{"compound": "polar Pca2₁ HfO2 containing Gd on 6.25% of cation sites together with compensating O-site vacancies on 1.56% of O sites", "system": "clamped to the polar phase's (001) plane at -1% biaxial strain, in its own lowest orientation, one quasi-random Hf30Gd2O63 cell", "method": "r²SCAN+rVV10", "mean Bader charge of Gd [e]": 2.19, "mean Bader charge of Hf [e]": 2.72, "mean Bader charge of O [e]": -1.37}
{"compound": "polar Pca2₁ Hf0.75Zr0.25O2 containing Gd on 6.25% of cation sites together with compensating O-site vacancies on 1.56% of O sites", "system": "stress-free, one quasi-random Hf23Zr7Gd2O63 cell", "method": "r²SCAN+rVV10", "mean Bader charge of Gd [e]": 2.20, "mean Bader charge of Hf [e]": 2.73, "mean Bader charge of Zr [e]": 2.69, "mean Bader charge of O [e]": -1.36}